bare Pt(111), one impact of a neutral 6.8 eV Xe atom, incident at 45° from the normal, on a line that passes 0.97 Å from Pt at the top and 1.34 Å from Pt at the top, slab at 0 K, at the moment of the greatest force on the projectile / RPBE on r2SCAN geometries (remark: not checked against measurements; one trajectory, not a mean) / potential energy (relative to the slab at rest and the projectile far away): 3.73 eV
pristine tungsten (100) surface, one impact of a neutral 25 eV He atom, incident along the normal, on a line that passes 0.42 Å from W at the top and 1.76 Å from W 1.5 Å below the top, slab at 0 K, at the moment of the greatest force on the projectile / r2SCAN+rVV10 on r2SCAN geometries (remark: not checked against measurements; one trajectory, not a mean) / potential energy (relative to the slab at rest and the projectile far away): 21.15 eV
pristine Si(100) in the p(2×2) asymmetric-dimer structure, one impact of a neutral 50 eV Ar atom, incident at 55° from the normal, on a line that passes 0.80 Å from Si at the top and 1.31 Å from Si 1.4 Å below the top, slab at 0 K, at the moment of the greatest force on the projectile / r2SCAN meta-GGA (remark: not checked against measurements; one trajectory, not a mean) / potential energy (relative to the slab at rest and the projectile far away): 13.02 eV
a-SiO2 surface at a free OH coverage of 1.4 per nm², one impact of a neutral 15 eV Ar atom, incident along the normal, aimed at a point 0.1 Å from the highest Si atom, on a line that passes 1.28 Å from O at the top and 1.96 Å from H 0.1 Å above the top, slab at 0 K, at the moment of the greatest force on the projectile / r2SCAN meta-GGA (remark: not checked against measurements; one trajectory, not a mean; a learned potential made the glass) / potential energy (relative to the slab at rest and the projectile far away): 7.45 eV
graphite(0001), one impact of a neutral 36 eV Ar atom, incident along the normal, aimed at a point 0.1 Å from the middle of the widest gap between the top atoms, on a line that passes 1.32 Å from C at the top and 1.36 Å from C at the top, slab at 0 K, at the moment of the greatest force on the projectile / PBEsol on r2SCAN geometries (remark: not checked against measurements; one trajectory, not a mean) / potential energy (relative to the slab at rest and the projectile far away): 18.65 eV